Calculated properties

| Compound | Symmetry | Case | Functional | Result |
|---|---|---|---|---|
| ordered GaP0.5As0.5 | P3m1, no. 156 | on the lattice of In2PAs | GGA-PBE | mean NN distance 2.603 Å; ⟨d⟩ from the Ga site to its 4 NNs 2.631 Å |
| Mn5MgS3Se3 | P3m1, no. 156 | +3% biaxial strain in the (10-10) plane, other dimensions held | GGA-PBE | mean NN distance 2.526 Å; min. Mn–1NN distance 2.460 Å; distance from manganese to the furthest atom in its first coordination sphere 2.643 Å |